{"compound": "Al₆Ge₅", "space_group": "#167", "system": "neutral germanium vacancy (V_{Ge}), Wyckoff position 18e at (0.35, 0, 0.25), Ge-rich limit", "method": "r2SCAN meta-GGA", "defect formation energy [eV]": 2.1}